Simulation summary

Formula & Space group & Case & Method & Remark & E_form [eV] \\
\hline
Hf4Se7Te & P3m1 & Te_i× defect, pure-element reservoirs, 36-atom supercell & optB88-vdW & doubtful: it includes the strain energy of another functional's geometry & 2.74 \\
Cd5ZnS4Se2 & Pmm2 & neutral Zn-on-Cd antisite (next to 3 S and 1 Se), 24-atom cell, from the pure elements & SevenNet-0 (machine-learned potential) & - & -0.20 \\
SnGe6STe6 & Cm & V_Te× defect (site 5 of 6), pure-element reservoirs, 42-atom supercell & DFT (LDA) & doubtful: it includes the strain energy of another functional's geometry & 2.05 \\
MgZn3S2Te2 & Pm & V_Zn× defect (site 2 of 3), pure-element reservoirs, 32-atom supercell & DFT-r2SCAN & - & 2.82 \\